Q: What does AM05 give for InGaSbAs (R3m)?
A: The density of states within about 0.2 eV of the Fermi level is 0.055 states/eV per atom.

Q: What does PBEsol give for Cr2AlB2 (Cmmm)?
A: The formation energy is -0.51 eV per atom.

Q: What does PET-OMAD-S (machine-learned potential) give for Y<sub>2</sub>Al<sub>2</sub>GeSi (C2/m) (+3% biaxial (100) strain at constant perpendicular cell length)?
A: The energy relative to the unstrained cell is 23.03 meV/atom and the mean in-plane stress, positive in tension is 5.769 GPa.

Q: What does PBE+D3(BJ) give for GaAlAsSb (Pmm2)?
A: The calculated band gap is 0.22 eV.

Q: What does r2SCAN give for Mg<sub>2</sub>ZnO<sub>3</sub> (P-6m2)?
A: The energy relative to the P-3m1 order is -2.486 meV/atom.

Task: estimate the r2SCAN result for ScP2S4I (P4/mmm) (at 3 GPa).
Answer: density of states within about 0.2 eV of the Fermi level 0.252 states/eV per atom

Task: estimate the PBEsol result for TaW (Cmmm) (-1.5% strain applied along the [010] axis) (remark: without LO-TO splitting).
Answer: highest zone-center phonon 199 cm⁻¹

Q: What does PBE give for In<sub>3</sub>ScAl<sub>2</sub>N<sub>6</sub> (P31m)?
A: The formation energy is -0.60 eV per atom.

Q: What does PET-OMat-S (machine-learned potential) give for CuCo2 (P-3m1)?
A: The bulk modulus is 175 GPa.

Q: What does PBEsol give for Mn<sub>6</sub>GaSn (P-6m2)?
A: The lattice constant a is 5.233 Å, the lattice constant c is 4.168 Å, the density is 8.704 g/cm³, the mean distance to the nearest neighbour is 2.472 Å, the shortest distance from Ga to its first shell of neighbours is 2.602 Å and the longest distance from Ga to its first shell of neighbours is 2.621 Å.

Q: What does PBEsol give for Na<sub>2</sub>CaSnO<sub>4</sub> (C2/m) (+0.8% (010) biaxial strain)?
A: The calculated smallest direct gap is 2.019 eV.

Q: What does LDA give for PbCdSe2 (R-3m) (remark: doubtful: it includes the strain energy of another functional's geometry)?
A: The formation energy is -0.46 eV per atom.